First-principles data

| Compound | Space group | Case | Functional | Remark | Result |
|---|---|---|---|---|---|
| clean Ge(001)-(2×1) surface, εxx = εyy = −3.0% | - | neutral Bi atom on Ge's site, 1.20 nm² cell | HSE06-D3(BJ)//r2SCAN+rVV10 | r2SCAN+rVV10 missed its lab check | segregation energy from layer 9 to layer 2, negative if favorable -0.88 eV; energy of the atom in the third layer between the dimer rows relative to the ninth layer -0.47 eV; ΔE(9→4) between dimer rows, negative when favorable -0.44 eV; energy of the atom in the fourth layer under a dimer row relative to the ninth layer -0.35 eV; sixth-layer segregation energy, referenced to the ninth layer, negative if favourable -0.21 eV |
| bare (111)-oriented Rh | - | band of the Mo-O stretch of O bonded to Mo (one mode per cell) at the reacting site after the step MoO2Cl* → MoO2* + Cl* (earlier: MoO2Cl2 dissociates at its bond to Cl), 1.0 nm² cell | DFT-PBEsol | not checked against measurements; the product may have lower forms | IR intensity per cell with the field normal to the surface 76 km/mol |
| atomic F adsorbed on Al/Cu-terminated η2-CuAl(001) (axes b < c < a) | - | - | RPBE//rev-vdW-DF2 | the same calculation in rev-vdW-DF2 missed its lab check | ΔE_ads (negative for stable adsorption) -5.40 eV; formation energy (reference species: HF(g), H2(g)) -1.72 eV |
| gas-phase dissociative ionization e⁻ + Cu(NMe2) → Cu + NMe2⁺ (rearranged) + 2 e⁻ | - | - | ωB97M-V//ωB97X-D3(BJ) | not checked against measurements | Eth (thermochemical, 0 K) 7.62 eV |
| a-InGaO (In:Ga = 1:5) | - | Ga atom (bonded to 4 O; to 5 O without the defect; 2.05 Å from the defect) at an O vacancy (charge 0; the missing O was bonded to 3 Ga; nearest metals Ga at 1.5 Å, Ga at 1.6 Å, Ga at 2.1 Å, Ga at 3.3 Å and Ga at 3.4 Å) | LAK on r2SCAN geometries | such values missed their lab check; a learned potential made the glass; the sign means little, as η is near 1 | ⁷¹Ga quadrupole coupling constant (C_Q) 20.6 MHz |
| amorphous Ga-Zn oxide (Ga:Zn = 1:2) | - | O atom (bonded to 1 Ga and 3 Zn at 1.89 to 2.09 Å), defect-free, quenched sample 7 | DFT-r2SCAN | such values missed their lab check; a learned potential made the glass | oxygen-17 quadrupolar coupling C_Q -2.08 MHz; η (EFG) 0.83 |
| Si2CN4 | Aea2 | interstitial Ni, with the pure elements as reservoirs | r2SCAN with HSE06 band edges | a lower state may be missing; not checked against measurements | defect formation energy E^f for a mid-gap Fermi level 2.37 eV; equilibrium charge state for a mid-gap Fermi level 0.00 e |
| alpha-gallium nitride | - | Sc–vacancy complex (Sc_Ga–V_N), in its lowest form at each charge | DD-r2SCAN | the spin is unsure; not checked against measurements | min eig(Pij), elastic dipole tensor, q = -1, EF − E_VBM = 0 (positive for expansion) 0.0 eV; elastic dipole P_mid (intermediate eigenvalue, positive for outward expansion of the crystal), charge -1, EF = VBM 5.4 eV; largest eigenvalue of the defect force-dipole tensor at charge -1, with the Fermi level at the valence band edge (positive when the defect expands the lattice) 8.2 eV |
| hydroxylated α-cristobalite SiO2(101) surface with a single-silanol density of 4.9 OH/nm² | - | etch step (*O)3Si(OH) + HF(g) + NH3(g) → (*O)3SiF + H2O(g) + NH3(g) (HF replacing OH, with NH3 as the proton's relay), 1.63 nm² cell | rev-vdW-DF2//r2SCAN+rVV10 | not checked against measurements; a proton is already shared or passed in the adsorbed state; other bonds change too | initial-state coadsorption energy E_coads for both molecules (negative values indicate binding) -1.81 eV |
| one Xe atom on free-standing monolayer 1H-MoS2 with a hole of one ring (three Mo and three S columns) | - | - | r2SCAN+rVV10 | r2SCAN+rVV10 missed its lab check on the few such cases measured; the empty sheet may be in a higher spin state | adsorption energy at the physisorption minimum (negative for binding) -0.630 eV |
| TS2 of Al-P bond cleavage in the AlP model cluster AlCl2(H2O)-PH2 under aqueous acid hydrolysis with H3O⁺ | - | 3 further explicit waters, etchant at 1 mol/L, hydrolysis; at this point: Al-P breaks | ωB97M-V/SMD//B3LYP-D4 | the vibrations don't confirm a saddle | Al-P Wiberg bond order (bond to the leaving group) 0.19; IAO charge on the central Al atom 1.18 e; intrinsic atomic orbital (IAO) charge of the departing phosphorus 0.11 e |
| a-InZnO (In:Zn = 2:1) | - | O atom (neighbours Zn at 2.06 Å (which has 4 O), In at 2.12 Å (5 O), In at 2.17 Å (6 O), In at 2.37 Å (6 O)), defect-free, quenched sample 6, 1 eV broadening, energy scale calibrated to ZnO's measured peak | LAK with a full core hole on r2SCAN geometries | such values missed their lab check; a learned potential made the glass | leading-edge position of the O K-edge XAS at σ_abs = 0.25 Mb 531.49 eV; spectral centroid Ec of the oxygen K-edge absorption in the range 528 to 548 eV 538.20 eV; energy position of peak 1 of 4 in the O K-edge X-ray absorption near-edge structure 533.3 eV; absorption peak position E_peak at the O K edge (peak 2 of 4) 536.9 eV; photon energy at the 3rd of 4 O K-edge absorption maxima 541.8 eV; 4th peak energy in O K-XANES (of 4 peaks) 545.4 eV |
| free-standing (101) slab of polar orthorhombic (Pca21) HfO2 with 8 cation layers | - | polar axis c, with 1 × (O²⁻ added on the positive face and O²⁻ taken off on the negative face) per 36 Å² cell | HSE06 on r2SCAN+rVV10 geometries | not checked against measurements; the bare film is only metastable | change in ionization potential relative to the bare film (from the bulk VBM, averaged over both surfaces) -0.73 eV |
| the reactant complex of the gas-phase abstraction Ga(C2H5)3 + Br → Ga(CH3CH)(C2H5)2 + HBr | - | doublet | PW6B95-D3(BJ)//ωB97X-D3(BJ) | not checked against measurements | H_rel (298 K, separated reactants as zero) -158.6 kJ mol⁻¹ |
| O vacancy in amorphous In–Ga–Zn–O with a cation ratio In:Ga:Zn of 5:1:6 | - | mean over 3 sites with 1 In + 3 Zn around the O site | DFT-HSE06 | a learned potential made the glass; not checked against measurements | smallest single-jump barrier for the vacancy to move, charge +2 0.48 eV |
| defect complex of W_Ga and H near the interface of amorphous Al2O3 on amorphous InGaZnO4 | - | 2.6 Å into the amorphous InGaZnO4 from interface 2 | DFT-r2SCAN | one site in one model; includes a wider rearrangement of the stack; an unsure charge correction; its depth differs with its charge; not checked against measurements | binding energy versus interstitial H 4.7 Å into amorphous InGaZnO4, positive if bound, p-type limit with EF at the a-InGaZnO4 VBM -0.10 eV; H dissociation energy to interstitial H 4.7 Å into a-InGaZnO4, EF at mid-gap of a-InGaZnO4 -0.10 eV; H binding energy relative to interstitial H 4.7 Å into a-InGaZnO4, positive if bound, EF at the CBM of a-InGaZnO4 -0.10 eV |